First-principles data

Calculations on the Nb<sub>Zr</sub>–La<sub>Zr</sub> center in m-ZrO<sub>2</sub> (charge -1, spin 1/2, about C1 symmetry, nucleus: Zr with 7 O at 2.06 to 2.27 Å, 3.4 Å from the atom with the most spin) with r2SCAN on HSE06 geometries (remark: hardly checked against measurements for such a metal; the isotropic part lacks core polarization; in a test radical the isotropic part was over 25% off the all-electron value) yield a ⁹¹Zr dipolar hyperfine term T (A∥ = a<sub>iso</sub> + 2T) of -0.44 MHz.